When the zirconium chromium selenide Zr3CrSe8 (P-3m1) is calculated with TM, the magnetic moment per atom is 0.2 μ_B/atom.

We ran OFR2 on the titanium iron boride TiFeB2 (P2_1/c) and found that its magnetic moment per atom is 0.5 μ_B/atom.

When the Mn-Al-Pt compound Mn2AlPt (P4/mmm) is calculated with HISS (remark: not the ground state), the magnetic moment per atom is 2.1 μ_B/atom.

When ZrV2Se4Te2 (P3m1) (moments aligned ferromagnetically) is calculated with DFT-HSE06, the magnetic moment per atom is 0.3 μ_B/atom.

When the tantalum zirconium titanium oxide TaZrTi2O8 (P422) is calculated with vdW-DF-C09, the magnetic moment per atom is 0.1 μ_B/atom.

We ran PBEsol+SOC on the scandium manganese silver carbide Sc2MnAgC (P4/mmm) (remark: not the ground state) and found that its magnetic moment per atom is 0.3 μ_B/atom.

When Hf2IrRhMn2Ga2 (P-4m2) is calculated with TPSS (remark: doubtful: the run may have ended in a false, metastable or unconverged electronic or spin state), the magnetic moment per atom is 0.4 μ_B/atom.

When the V-Os-Co compound V4Os3Co (P4/mmm) is calculated with optPBE-vdW, the magnetic moment per atom is 0.2 μ_B/atom.

When the Zr-Co compound ZrCo5 (F-43m) is calculated with DFT-HSE06 (remark: doubtful: the run may have ended in a false, metastable or unconverged electronic or spin state), the magnetic moment per atom is 1.4 μ_B/atom.

When the titanium iron oxide TiFeO3 (R-3c) is calculated with DFT-r2SCAN (remark: not the ground state), the magnetic moment per atom is 0.8 μ_B/atom.

We ran DFT-PBEsol on the U-Rh-In compound URhIn (P-62m) (under biaxial strain of +0.5% in the (0001) plane) and found that its magnetic moment per atom is 0.6 μ_B/atom.

When karelianite (vanadium trioxide) (under biaxial strain of -0.5% in the (11-20) plane) is calculated with DFT-HSE06, the magnetic moment per atom is 0.8 μ_B/atom.

We ran DFT-PBEsol on the ruthenium iron zinc carbide RuFe2ZnC (P4/mmm) (+1.2% axial strain in the [001] direction) and found that its magnetic moment per atom is 0.8 μ_B/atom.

We ran DFT (LDA) on the plutonium cobalt carbide PuCoC2 (Amm2) (under biaxial strain of +2.25% in the (001) plane) and found that its magnetic moment per atom is 1.2 μ_B/atom.

When the Fe-Co-Pt compound FeCoPt (P6_3/mmc) (3 GPa) is calculated with PBEsol+SOC, the magnetic moment per atom is 1.6 μ_B/atom.

We ran DFT-r2SCAN on the Mn-Fe compound MnFe (Cmmm) (under biaxial strain of -1.2% in the (010) plane) (remark: doubtful: it relaxed to a cell whose proportions differ from the given one's by over 8%) and found that its magnetic moment per atom is 3.2 μ_B/atom.